Calculated properties

RPBE//rev-vdW-DF2 gives the reaction CH2C(C)CCHCHC(C)CCHO* → CCHCHC(C)CCHO* + CH2CC* on Ru(0001) an activation energy from the adsorbed reactant of 0.58 eV.
rev-vdW-DF2//r²SCAN+rVV10 predicts that the reaction C4H10N* → C4H9N + H* at a full inhibitor layer of butylamine (bound by BuNH2 → C4H10N* + ½ H2; 6.1 per nm²) on Cu (111), bare (1.48 nm² supercell) (remark: r2SCAN+rVV10 missed its lab check on layers' densities and losses) has an activation energy barrier of 1.11 eV, an energy change of reaction, with the products still adsorbed of 0.59 eV, a reaction energy to the separated products of 1.33 eV and an energy required to desorb the gaseous product of 0.74 eV.
transition-state theory on r²SCAN+rVV10 gives ZrCl4 adsorbed on amorphous HfO2 with 6.7 OH per 100 Å² of surface (1.19 nm² supercell) (remark: not checked against measurements; includes a surface proton's move; one patch of a glass that a learned potential made) an Arrhenius Ea for molecular desorption at 250 °C of 2.63 eV, a log10 of the desorption prefactor of the molecularly adsorbed species in s⁻¹ at 250 °C of 18.9, a log10 of the first-order rate constant for molecular desorption in s⁻¹ at 150 °C of -12.4, a log10 of the first-order rate constant for molecular desorption in s⁻¹ at 250 °C of -6.4, a log10 of the first-order rate constant for molecular desorption in s⁻¹ at 350 °C of -2.3 and a log10 of the first-order rate constant for molecular desorption in s⁻¹ at 450 °C of 0.6.
RPBE-D3//r²SCAN+rVV10 predicts that Si(OEt)4 adsorbed on Si(111), with one CH3 on each top Si atom (molecular adsorption, coverage 0.87 nm⁻²) (remark: not checked against measurements) has an adsorbate binding energy Eb (more negative = stronger binding) of -0.58 eV.
r²SCAN+rVV10 predicts that monoclinic (P21/c) ZrO2 with Ca on 3.12% of the cation sites and compensating vacancies on 1.56% of the O sites (clamped to the polar phase's (111) plane at +1% biaxial strain, in its own lowest orientation, one quasi-random Zr31CaO63 cell) (remark: not checked against measurements) has a tr(ε^S)/3 (static, relative) of 21.1, a clamped out-of-plane static dielectric constant, long axis tilted ~55° and 2-fold axis ~55° from the film normal, the normal lying within the obtuse angle of 22.6, a tr(ε∞)/3 of 4.99, a lowest principal low-frequency permittivity at constant strain, electronic plus ionic of 19.0, a middle principal static relative permittivity at fixed strain of 21.4 and a maximum principal static dielectric constant, strain-clamped of 22.9.
B2GP-PLYP-D3(BJ)//ωB97X-D3(BJ) predicts that the gas-phase electron-impact dissociative ionization PtOCl2 + e⁻ → Cl⁺ + PtOCl + 2e⁻ (remark: not checked against measurements; a ground state's spin is unsure) has a thermodynamic threshold (T = 0 K) of 15.08 eV.
PBE0-D3(BJ)//ωB97X-D3(BJ) gives the gas-phase dissociative ionization e⁻ + Ti(NH2)2(NMe2) → Ti(NH2)2⁺ + NMe2 + 2 e⁻ (remark: not checked against measurements) a thermodynamic threshold (T = 0 K) of 9.83 eV.
HSE06 on r²SCAN geometries predicts that an O atom (bonded to 2 Ga and 1 Zn; 1.71 Å from the defect) at interstitial H (charge +1; as a hydroxyl; nearest metals Ga at 2.2 Å, Zn at 2.4 Å, Zn at 2.5 Å, Zn at 2.6 Å and Ga at 2.7 Å) in amorphous Ga-Zn oxide (Ga:Zn = 1:1) (remark: such values missed their lab check; a learned potential made the glass) has a nuclear quadrupole coupling constant C_Q of ¹⁷O of 4.39 MHz.